First-principles data

crystal & space group & case & functional & remark & result \\
\hline
O4 Si1 Zr1 & P2 & on the lattice of TiSiO4 & GGA-PBEsol & - & nearest-neighbor distance averaged over all atoms 1.712 Å; mean distance between the zirconium site and the 4 closest atoms 1.960 Å \\
Ba3 O4 Sr1 & Pm-3m & +0.75% shear strain between [110] and [001] & GGA-PBE & - & nearest-neighbor distance averaged over all atoms 2.752 Å; shortest O–neighbor distance in the first coordination shell 2.752 Å; first-shell O bond distance (max.) 2.752 Å \\
Al7 Nb3 Ru2 & Fmmm & -1.5% biaxial strain in the (100) plane, other dimensions held & r²SCAN & - & nearest-neighbor distance averaged over all atoms 2.690 Å; shortest Al–neighbor distance in the first coordination shell 2.696 Å; first-shell Al bond distance (max.) 2.813 Å \\
LiMg6InO8 & P4/mmm & +1.5% biaxial strain in the (110) plane, other dimensions held & GGA-PBE & - & nearest-neighbor distance averaged over all atoms 2.112 Å; shortest Mg–neighbor distance in the first coordination shell 2.023 Å; first-shell Mg bond distance (max.) 2.383 Å \\
Co1 Ti1 & Pm-3m & on the lattice of CoFe & GGA-PBE & - & nearest-neighbor distance averaged over all atoms 2.461 Å; mean distance between the titanium site and the 8 closest atoms 2.461 Å \\
Cd2 Hg1 Te3 & P3m1 & on the lattice of HgZn2Te3 & GGA-PBEsol & - & nearest-neighbor distance averaged over all atoms 2.691 Å; mean distance between the cadmium site and the 4 closest atoms 2.690 Å \\
rutile FeF$_{2}$ & P4$_{2}$/mnm & on the lattice of MnF2 & GGA-PBEsol & doubtful & nearest-neighbor distance averaged over all atoms 2.058 Å \\
Hf1 O4 Ti1 & I-4m2 & -3% biaxial strain in the (100) plane, other dimensions held & GGA-PBE & - & nearest-neighbor distance averaged over all atoms 1.955 Å; shortest Hf–neighbor distance in the first coordination shell 1.981 Å; first-shell Hf bond distance (max.) 2.171 Å \\